{"compound": "Mo in place of one Ni atom 1.4 Å below the Al-terminated NiAl(100) surface", "method": "rev-vdW-DF2", "remark": "this method missed its lab check on pure metals", "impurity segregation energy, E(this site) − E(same site type 4.3 Å deep) [eV]": -0.74}